Simulation summary

With BLYP, we obtain for neutral antisite magnesium on the cobalt sublattice (Mg$_{Co}$) in MgCoGeO$_4$ (Imma, no. 74) (supercell of 28 atoms) a calculated HOMO-LUMO gap of 0.644 eV.
Calculations on a nickel-for-chromium substitution (Ni$_{Cr}$) in W$_2$MoCrN$_4$ (P-3m1, no. 164) (site fraction 1/4) with vdW-DF-cx yield a density of electronic states g(E) within roughly 0.4 eV on either side of the Fermi level of 0.484 states/eV per atom, a spin polarization near E$_F$ of 7.71 %, a total magnetization of the cell of 5.333 μB and a max. atomic spin moment m$_s$ of 1.489 μB.
With DFT (LDA), we obtain for the (11-20) surface of InGaN2 (P3m1) (8.3 Å film) a mean nearest-neighbor separation of 1.938 Å, a slab thickness d between the centres of the outermost atoms of 6.959 Å and a shortest interatomic contact of 1.830 Å.
Calculations on HfTiO4 (P2/c) with DFT-r2SCAN yield a calculated smallest direct gap of 3.399 eV.